First-principles data

Ru(0001) with 1 ML of H in fcc sites, surface Ru atom (bonded to 2 H and 9 Ru, and to O of the adsorbate; level with the adsorbate-free surface's top heavy atom; one of 3 alike) beside reacted CF3COOH (turned into C2H2F3O2 (with H from the slab, on Ru)), 0.99 nm⁻² coverage
functional: PBEsol ΔSCF on r²SCAN+rVV10 geometries
remark: its lab check passed, but had no case like this; other products may be lower
BE(Ru 3d5/2) relative to the Fermi edge with single-line experimental calibration: 279.94 eV
Ru 3d5/2 BE shift from the substrate signal: -0.05 eV